First-principles data

r²SCAN gives Hf4InC2P (P-6m2) an unscreened free-carrier plasma energy ħω_p of 4.04 eV, a minimum Drude plasma frequency over polarization directions of 1.64 eV, a lowest plasmon excitation energy of 19.12 eV, an αs (opaque sample) of 50 %, a visible light transmission (VLT) through a 10 nm film of 29 % and a width of the energy range where the principal components of Re ε differ in sign of 0.00 eV.
r²SCAN predicts that trigonal Sc2C (scandium carbide) (P-3m1, no. 164) has an unscreened free-carrier plasma energy ħω_p of 1.70 eV, a minimum Drude plasma frequency over polarization directions of 1.37 eV, a lowest plasmon excitation energy of 12.55 eV, an αs (opaque sample) of 62 %, a visible light transmission (VLT) through a 10 nm film of 47 % and a width of the energy range where the principal components of Re ε differ in sign of 0.00 eV.
r²SCAN gives orthorhombic Sc5Rh4Si6 (scandium rhodium silicide) (Immm, no. 71) an unscreened free-carrier plasma energy ħω_p of 2.65 eV, a minimum Drude plasma frequency over polarization directions of 1.56 eV, a lowest plasmon excitation energy of 18.83 eV, an αs (opaque sample) of 50 %, a visible light transmission (VLT) through a 10 nm film of 27 % and a width of the energy range where the principal components of Re ε differ in sign of 0.00 eV.
r²SCAN gives cubic BaCu3Se3 (barium copper selenide) (Pm-3n, no. 223) an unscreened free-carrier plasma energy ħω_p of 2.79 eV, a lowest plasmon excitation energy of 13.90 eV, an αs (opaque sample) of 68 %, a visible light transmission (VLT) through a 10 nm film of 82 % and a mean imaginary part of the interband dielectric function from 800 to 2500 nm of 9.1.
r²SCAN predicts that monoclinic Pd5Bi2Se2 (palladium bismuth selenide) (C2/m, no. 12) has an unscreened free-carrier plasma energy ħω_p of 3.44 eV, a minimum Drude plasma frequency over polarization directions of 2.22 eV, a lowest plasmon excitation energy of 10.85 eV, a −Re(ε)/Im(ε) at a wavelength of 633 nm of 0.19, an αs (opaque sample) of 41 % and a visible light transmission (VLT) through a 10 nm film of 26 %.
r²SCAN predicts that orthorhombic Zr-Pd-Cu compound ZrPdCu2 (Pmmn, no. 59) has an unscreened free-carrier plasma energy ħω_p of 3.88 eV, a minimum Drude plasma frequency over polarization directions of 3.02 eV, a lowest plasmon excitation energy of 13.59 eV, an αs (opaque sample) of 46 %, a visible light transmission (VLT) through a 10 nm film of 25 % and a width of the energy range where the principal components of Re ε differ in sign of 0.00 eV.
r²SCAN predicts that Sc2OsPt (Fm-3m) has an unscreened free-carrier plasma energy ħω_p of 3.54 eV, a lowest plasmon excitation energy of 12.66 eV, a −Re(ε)/Im(ε) at a wavelength of 633 nm of 0.66, an αs (opaque sample) of 37 %, a visible light transmission (VLT) through a 10 nm film of 40 % and a mean imaginary part of the interband dielectric function from 800 to 2500 nm of 67.
r²SCAN gives orthorhombic Sc5Ge2Bi2 (Cmce, no. 64) an unscreened free-carrier plasma energy ħω_p of 1.54 eV, a minimum Drude plasma frequency over polarization directions of 1.00 eV, a lowest plasmon excitation energy of 15.62 eV, an αs (opaque sample) of 53 %, a visible light transmission (VLT) through a 10 nm film of 30 % and a width of the energy range where the principal components of Re ε differ in sign of 0.00 eV.
r²SCAN+rVV10 gives cubic Ca6Sn2NSe (Fm-3m, no. 225) an unscreened free-carrier plasma energy ħω_p of 2.55 eV, a lowest plasmon excitation energy of 5.88 eV, an αs (opaque sample) of 68 %, a visible light transmission (VLT) through a 10 nm film of 39 % and a mean imaginary part of the interband dielectric function from 800 to 2500 nm of 3.1.
r²SCAN predicts that Tm2Cu2In (P4/mbm) has an unscreened free-carrier plasma energy ħω_p of 4.25 eV, a minimum Drude plasma frequency over polarization directions of 3.46 eV, a lowest plasmon excitation energy of 13.85 eV, a −Re(ε)/Im(ε) at a wavelength of 633 nm of 0.17, an αs (opaque sample) of 39 % and a visible light transmission (VLT) through a 10 nm film of 33 %.
r²SCAN predicts that Sr2InAl3 (Cm) has an unscreened free-carrier plasma energy ħω_p of 2.48 eV, a minimum Drude plasma frequency over polarization directions of 1.94 eV, a lowest plasmon excitation energy of 11.67 eV, an αs (opaque sample) of 43 %, a visible light transmission (VLT) through a 10 nm film of 14 % and a width of the energy range where the principal components of Re ε differ in sign of 0.00 eV.
r²SCAN predicts that orthorhombic Hf-Cu-Ga compound Hf2Cu3Ga4 (Cmce, no. 64) has an unscreened free-carrier plasma energy ħω_p of 3.90 eV, a minimum Drude plasma frequency over polarization directions of 3.15 eV, a lowest plasmon excitation energy of 14.95 eV, a −Re(ε)/Im(ε) at a wavelength of 633 nm of 0.15, an αs (opaque sample) of 41 % and a visible light transmission (VLT) through a 10 nm film of 26 %.
r²SCAN predicts that rhombohedral Sc-Ni compound Sc3Ni2 (R-3, no. 148) has an unscreened free-carrier plasma energy ħω_p of 1.75 eV, a minimum Drude plasma frequency over polarization directions of 1.63 eV, a lowest plasmon excitation energy of 13.46 eV, a −Re(ε)/Im(ε) at a wavelength of 633 nm of 0.13, an αs (opaque sample) of 41 % and a visible light transmission (VLT) through a 10 nm film of 26 %.
r²SCAN predicts that tetragonal Mg-Pt-Al compound Mg3Pt12Al (P4/mmm, no. 123) has an unscreened free-carrier plasma energy ħω_p of 5.25 eV, a minimum Drude plasma frequency over polarization directions of 4.57 eV, a lowest plasmon excitation energy of 20.28 eV, a −Re(ε)/Im(ε) at a wavelength of 633 nm of 0.03, an αs (opaque sample) of 33 % and a visible light transmission (VLT) through a 10 nm film of 14 %.
r²SCAN gives BaRu2Ga2C (P4/mmm) an unscreened free-carrier plasma energy ħω_p of 3.31 eV, a minimum Drude plasma frequency over polarization directions of 3.25 eV, a lowest plasmon excitation energy of 12.53 eV, an αs (opaque sample) of 50 %, a visible light transmission (VLT) through a 10 nm film of 31 % and a width of the energy range where the principal components of Re ε differ in sign of 0.00 eV.
r²SCAN predicts that orthorhombic Ba-Pd-Sn compound BaPdSn2 (Cmcm, no. 63) has an unscreened free-carrier plasma energy ħω_p of 4.30 eV, a minimum Drude plasma frequency over polarization directions of 3.13 eV, a lowest plasmon excitation energy of 11.03 eV, a −Re(ε)/Im(ε) at a wavelength of 633 nm of 0.20, an αs (opaque sample) of 46 % and a visible light transmission (VLT) through a 10 nm film of 39 %.